Simulation summary

## Sc2CoRu5B2 (P4/mbm)
DFT-r2SCAN results
net magnetic moment μ: 0.00 Bohr magnetons per atom

## monoclinic Ba2La3NpN6 (No. 12)
DFT-r2SCAN results
per-atom electron population of the occupied Ba(5p) states: 5.8
occupied Ba 5p band center relative to the Fermi level: -13.42 eV
per-atom electron population of the occupied La(5d) states: 1.6
occupied La 5d band center relative to the Fermi level: -2.74 eV
per-atom electron population of the occupied La(4f) states: 0.2
occupied La 4f band center relative to the Fermi level: -2.41 eV